DFT results

1. V3Cu4 (P6/mmm): DFT-r2SCAN E_f 0.24 eV atom⁻¹